Calculations on Pb₂PTaO₆ [Amm2] with PBEsol yield an average nearest-neighbor distance ⟨dNN⟩ of 1.925 Å, a lattice parameter a of 8.117 Å, a b of 5.795 Å and an average distance from the P site to its 6 nearest neighbors of 2.092 Å. With r²SCAN, we obtain for KScZr2O6 [Amm2] a harmonic mean of the directional hole effective masses of 1.795 m_0.